Simulation summary

* AgTe₅ (Cmcm, No. 63): phonons alone in PBEsol, at 300 K electron mean free path at 300 K 4.2 nm
* Pd₂Cu₃ (I4/mmm, No. 139): phonons alone in r2SCAN, at 300 K electron mean free path at 300 K 51.5 nm
* Ca2N (R-3m): phonons alone in PBEsol, at 300 K electron mean free path at 300 K 29.7 nm
* TaVSi (Pnma): phonons alone in r2SCAN, at 300 K electron mean free path at 300 K 8.3 nm
* Na₂NiBeGa₄As₃ (R3m, No. 160): phonons alone in PBEsol, at 300 K electron mean free path at 300 K 20.4 nm
* Ti5ReOs4 (R-3m): phonons alone in PBEsol, at 300 K electron mean free path at 300 K 32.4 nm
* NaCl-type scandium monoselenide: phonons alone in PBEsol, at 300 K electron mean free path at 300 K 2.4 nm
* Sc2Mg12N3 (R-3m): phonons alone in PBEsol, at 300 K electron mean free path at 300 K 16.6 nm
* CaAg₅ (P6/mmm, No. 191): phonons alone in r2SCAN, at 300 K electron mean free path at 300 K 16.0 nm
* Rb₂Zn₂As₂Br (I4/mmm, No. 139): phonons alone in PBEsol, at 300 K electron mean free path at 300 K 10.3 nm
* Zr₄Mo₃Re₃Tc₂ (R3̄m, No. 166): the Boltzmann equation for a metal (on r2SCAN's electron-phonon coupling, with PBEsol's spin-orbit correction) electron mean free path at 300 K 1.8 nm, intrinsic (phonon-limited) resistivity ρ at 300 K 76.64 μΩ cm, ρ(300 K) for 8 nm × 8 nm wire (r2SCAN, SOC-corrected where applicable) 79.4 μΩ cm, electron transport relaxation time τtr at 300 K (Drude model, r2SCAN, incl. any SOC correction) 4.9 fs, r2SCAN electrical resistivity anisotropy ratio (max/min, including any SOC correction) 1.49, phonon-limited resistivity at 300 K along the most conductive direction (r2SCAN, with any spin-orbit correction) 68.21 μΩ cm
* LiTi₆C₅O₂ (R3̄m, No. 166): phonons alone in PBEsol, at 300 K electron mean free path at 300 K 11.2 nm
* ScHfN₂ (P4/mmm, No. 123): phonons alone in PBEsol, at 300 K electron mean free path at 300 K 11.9 nm
* Pd2Pt8As3Se5 (P1): phonons alone in PBEsol, at 300 K electron mean free path at 300 K 7.6 nm
* TcAl₂ (P6₂22, No. 180): phonons alone in PBEsol, at 300 K electron mean free path at 300 K 4.0 nm
* Sc3P2S (P63/mmc): phonons alone in PBEsol, at 300 K electron mean free path at 300 K 15.0 nm